DFT results

* YHSe2 (Pmn2_1): optB88-vdW m_e* 0.95 m_0
* InAl3P3Sb (P3m1): r²SCAN (remark: doubtful) m_e* 0.35 m_0
* AlGaSb2O8 (P2): GGA-PBEsol m_e* 0.24 m_0
* GaAl5N5As (R3): SG4 m_e* 0.22 m_0
* Al6P2As3Sb (Pmm2): r²SCAN (remark: doubtful) m_e* 0.32 m_0
* yttrium orthoaluminate (R-3): r²SCAN m_e* 2.08 m_0
* MgCd3ZnTe5 (R3m): SOGGA m_e* 0.09 m_0
* HfSe2IBr (C2): BEEF-vdW m_e* 0.95 m_0
* Sr4SnTe5 (R-3m): GGA-PBEsol m_e* 0.25 m_0
* Na2Al2OSe3 (C2): HLE16 m_e* 0.40 m_0
* Mg4TeO7 (R3): HSE m_e* 1.65 m_0
* Fr2LuAgI2Br4 (I4/mmm): GGA-PBEsol m_e* 0.24 m_0
* Na4AuI2Cl (P2/m): PBEsol+D3 m_e* 0.33 m_0
* CaMoS4 (I4_1/a): LDA m_e* 0.84 m_0
* SrAgRhH6 (F-43m): optB88-vdW m_e* 0.59 m_0
* LiZnSH (R-3m): HSE m_e* 0.69 m_0
* BeZn2S3 (Imm2): GGA-PBEsol m_e* 0.23 m_0
* CsAuO2 (C2/m): HLE17 (remark: doubtful) m_e* 2.31 m_0
* Sr6SSe3Te2 (C2/m): HSE (remark: doubtful) m_e* 0.37 m_0
* LuGa3Al2P6 (P3m1): r²SCAN m_e* 0.91 m_0
* Zn2AlBiO6 (R3): GGA-PBEsol m_e* 0.20 m_0
* HfTiS4 (Pmn2_1): SCAN+rVV10 m_e* 0.86 m_0
* RbTlHgS2 (P2/c): r2SCAN+rVV10 m_e* 0.40 m_0
* Ga2Se5 (C2/m): rMGGAC m_e* 0.31 m_0